First-principles data

According to r²SCAN on HSE06 geometries, the (Ga_Ti + Ga_Ti) complex in rutile TiO2 (charge -1, spin 1/2, about C2 symmetry, nucleus: Ti with 6 O at 1.82 to 2.16 Å, 2.16 Å from the atom with the most spin) (remark: this charge is never the stable one; in a test radical the isotropic part was over 25% off the all-electron value) has an isotropic part of the ⁴⁷Ti hyperfine tensor of 3.44 MHz and an A_dip(⁴⁷Ti) (A∥ = A_iso + 2A_dip) of -0.20 MHz.
At the hybrid DFT (HSE06) level, the (Sc_Mg + Ti_Mg) complex in MgO (charge +1, spin 1, about C2v symmetry, nucleus: Ti with 6 O at 2.13 to 2.16 Å, part of the defect and with the most spin) (remark: transition-metal guests' couplings missed their lab check; much of the isotropic part may be the PAW potential's error; the orbital term is left out, and may be large) shows an isotropic part of the ⁴⁷Ti hyperfine tensor of 35.8 MHz.
According to hybrid DFT (HSE06), Ru_Ti in tetragonal SrTiO3 (charge 0, spin 1, about C1 symmetry, nucleus: Ti with 6 O at 1.87 to 2.04 Å, 3.92 Å from the atom with the most spin) (remark: hardly checked against measurements for such a metal; some of the distortion may be the host's own) has an isotropic part of the ⁴⁷Ti hyperfine tensor of 0.90 MHz and an A_dip(⁴⁷Ti) (A∥ = A_iso + 2A_dip) of -0.04 MHz.